Computed values

Formula, Space group, Case, Method, Remark, Result
ZrGeO₃, #148, -, r2SCAN+U+rVV10, -, calculated smallest valence-to-conduction band separation at the same k-point 2.93 eV
Os₄ThB₄, #86, -, r2SCAN+rVV10, -, bulk modulus B_0 293 GPa
Cr₂PtO₈, #12, "scheme: MBD-FI, parts: layers", HSE06 without dispersion (on r2SCAN+rVV10's structures), -, "E_exf (HSE06, no dispersion) -8.4 meV Å⁻²"
Ga₂₆InN₂₇, #225, -, r2SCANh, -, ρ 7.54 g/cm3; signed distance to the hull of all other phases (positive above) 480 meV/atom
ordered Mg₀.₇₅Hg₀.₂₅S, #121, -, HSE, -, calculated energy gap 3.2 eV
Ta3Mo, Immm, (010) surface, r²SCAN, -, work function Φ 4.8 eV
Hg₂Ca, #191, -, r2SCAN+rVV10, -, G 22 GPa; modulus of elasticity 58 GPa
ReY₈Si₇O₂₈, #1, -, r²SCAN, the magnetic order is undecided, max. atomic moment 0.38 Bohr magnetons; magnetisation μ_0M 0.02 T; energy of the lowest non-ferromagnetic order relative to the ferromagnetic state 0.0 meV per magnetic atom